| compound | space group | system | functional | remark | E_surf [J m⁻²] |
|---|---|---|---|---|---|
| YScAs | P4/nmm | (100) surface, 4.1 Å film | hybrid DFT (HSE06) | doubtful: it includes the strain energy of another functional's geometry | 1.2 |
| Ag2SrTe2 | #15 | (110)-oriented surface, 9.7 Å thick layer | optPBE-vdW | doubtful: it includes the strain energy of another functional's geometry | 0.4 |
| Al3Ga2O8 | #12 | (100)-oriented surface, 13.5 Å thick layer | r2SCAN+D3(BJ) | - | 1.4 |
| Ir4Ti4Zr5 | #87 | (110)-oriented surface, 14.9 Å thick layer | PET-OMat-S (machine-learned potential) | - | 1.9 |
| NaCl-type YS | - | (001)-oriented surface, 16.4 Å thick layer | DFT (LDA) | - | 0.8 |
| SnAg | #87 | (101)-oriented surface, 8.9 Å thick layer | PET-OMAD-S (machine-learned potential) | - | 0.6 |
| Sn4Cu | #125 | (101)-oriented surface, 6.4 Å thick layer | DFT (r2SCAN) | - | 0.4 |
| AlIn2As2Sb | #119 | (100)-oriented surface, 6.5 Å thick layer | DFT (r2SCAN) | - | 0.6 |
| AlPdMg2 | #194 | (0001)-oriented surface, 17.2 Å thick layer | mBEEF | doubtful: it includes the strain energy of another functional's geometry | 0.9 |
| Ti2IrGe2 | P4/mnc | (100) surface, 12.8 Å film | DFT-PBEsol | - | 1.7 |
| Zr2Ta2Rh | I4/mmm | (101) surface, 13.0 Å film | hybrid DFT (HSE06) | doubtful: it includes the strain energy of another functional's geometry | 2.3 |
| HgZnS2 | Cm | (010) surface, 3.9 Å film | MACE-MPA-0 (machine-learned potential) | - | 0.2 |
| ordered CaSe0.8Te0.2 | #87 | (001)-oriented surface, 11.9 Å thick layer | PBEsol+D3 | doubtful: it includes the strain energy of another functional's geometry | 0.6 |
| KCsO | #12 | (001)-oriented surface, 6.8 Å thick layer | DFT (r2SCAN) | - | 0.2 |
| InPd2Ti2 | #127 | (100)-oriented surface, 14.7 Å thick layer | HISS | doubtful: it includes the strain energy of another functional's geometry | 1.9 |
| ordered Cd0.4Zn0.6S0.8Se0.2 | #119 | (100)-oriented surface, 7.9 Å thick layer | DFT (r2SCAN) | doubtful: it includes the strain energy of another functional's geometry | 0.5 |
| FeB4 | Pnnm | (001) surface, 6.0 Å film | DFT-PBEsol | - | 2.9 |
| HfSbTe | #71 | (100)-oriented surface, 5.8 Å thick layer | r2SCAN+rVV10 | doubtful: it includes the strain energy of another functional's geometry | 1.2 |
| RuTiO3 | #11 | (110)-oriented surface, 10.8 Å thick layer | DFT (r2SCAN) | - | 1.2 |
| CoZrSi | #129 | (100)-oriented surface, 9.3 Å thick layer | DFT (LDA) | doubtful: it includes the strain energy of another functional's geometry | 2.6 |
| Au2Sb | #194 | (11-20)-oriented surface, 8.3 Å thick layer | DFT (r2SCAN) | - | 0.8 |
| LuSeO3Cl | #62 | (010)-oriented surface, 6.8 Å thick layer | DFT-PBEsol | - | 0.4 |
| Al3ZnBa | #119 | (100)-oriented surface, 6.7 Å thick layer | hybrid DFT (HSE06) | doubtful: it includes the strain energy of another functional's geometry | 0.9 |
| Au2Y | #139 | (001)-oriented surface, 8.9 Å thick layer | HSEsol | doubtful: it includes the strain energy of another functional's geometry | 1.6 |